First-principles data

Calculations on TiBi₂ScO₆ (R3, no. 146) (-4.5% biaxial strain in the (0001) plane) with r2SCAN+rVV10 yield a density of states within about 0.2 eV of the Fermi level of 0.551 states/eV per atom.
Calculations on MgGeSb₂ (R3̄m, no. 166) with optB88-vdW yield a density of states within about 0.2 eV of the Fermi level of 0.582 states/eV per atom and a mean Fermi velocity of 7.160 10⁵ m/s.
With WC, we obtain for IrCoGeSi (Pmm2, no. 25) a density of states within about 0.2 eV of the Fermi level of 0.499 states/eV per atom, a mean Fermi velocity of 3.591 10⁵ m/s and a largest spin moment on one atom of 0.578 μB.
With PBE, we obtain for PbCo₄Fe₂Si (R3̄m, no. 166) (+1% biaxial strain in the (0001) plane, other dimensions held) a density of states within about 0.2 eV of the Fermi level of 0.662 states/eV per atom, a spin polarisation near the Fermi level of -28.71 %, a largest spin moment on one atom of 2.766 μB, an energy relative to the unstrained cell of 2.899 meV/atom and a mean in-plane stress, positive in tension of 3.632 GPa.
With PBEsol, we obtain for VTi₂ZrSi₄ (Pmm2, no. 25) (on the lattice of TaTi2VSi4) (remark: doubtful: the k-mesh, or the interpolation on it, may be too coarse) a density of states within about 0.2 eV of the Fermi level of 0.611 states/eV per atom.
With PBE, we obtain for GaAl7 (Cmmm) a density of states within about 0.2 eV of the Fermi level of 0.416 states/eV per atom.
With PBE, we obtain for an isolated sheet of ordered TiS₀.₂₅Se₁.₇₅ (remark: doubtful) a density of states within about 0.2 eV of the Fermi level of 0.197 states/eV per atom.
Calculations on Fe₂BiTiO₆ (R3, no. 146) (-1% biaxial strain in the (0001) plane) with PBEsol yield a density of states within about 0.2 eV of the Fermi level of 0.776 states/eV per atom, a spin polarisation near the Fermi level of 14.82 %, a largest spin moment on one atom of 3.532 μB, an energy relative to the unstrained cell of 1.832 meV/atom and a mean in-plane stress, positive in tension of -2.514 GPa.
Calculations on hcp Ti (+1.5% uniaxial strain along [0001]) with LDA yield a density of states within about 0.2 eV of the Fermi level of 1.070 states/eV per atom, a mean Fermi velocity of 2.754 10⁵ m/s, an energy relative to the unstrained cell of 1.615 meV/atom and a uniaxial stress, positive in tension of 1.962 GPa.
Calculations on a sheet of Re2S3Se with PBE yield a density of states within about 0.2 eV of the Fermi level of 0.283 states/eV per atom.
With rVV10, we obtain for ordered Cd₀.₅Zn₀.₅O (P4mm, no. 99) (on the lattice of SnZnO2) a density of states within about 0.2 eV of the Fermi level of 0.208 states/eV per atom and a mean Fermi velocity of 4.172 10⁵ m/s.
With PBE, we obtain for In (Im-3m) (+2% uniaxial strain along [111]) a density of states within about 0.2 eV of the Fermi level of 0.469 states/eV per atom, a mean Fermi velocity of 14.53 10⁵ m/s, an energy relative to the unstrained cell of 0.458 meV/atom and a uniaxial stress, positive in tension of 0.057 GPa.
Calculations on ordered TiSi₀.₅Ge₀.₅ (C2/m, no. 12) with AM05 yield a density of states within about 0.2 eV of the Fermi level of 0.589 states/eV per atom and a mean Fermi velocity of 3.763 10⁵ m/s.
With rSCAN, we obtain for SnZnNiRu (P4mm, no. 99) a density of states within about 0.2 eV of the Fermi level of 0.365 states/eV per atom and a mean Fermi velocity of 5.419 10⁵ m/s.
With GFN1-xTB (tight binding), we obtain for MoNbSSe₃ (P3m1, no. 156) (+0.5% biaxial strain in the (0001) plane) (remark: doubtful: it relaxed to a cell whose proportions differ from the given one's by over 8%) a density of states within about 0.2 eV of the Fermi level of 0.788 states/eV per atom, an energy relative to the unstrained cell of 0.464 meV/atom and a mean in-plane stress, positive in tension of 0.679 GPa.
Calculations on CuCo₇ (C2/m, no. 12) (+1% uniaxial strain along [001]) with vdW-DF-C09 yield a density of states within about 0.2 eV of the Fermi level of 1.106 states/eV per atom, a spin polarisation near the Fermi level of -71.41 % and a largest spin moment on one atom of 1.596 μB.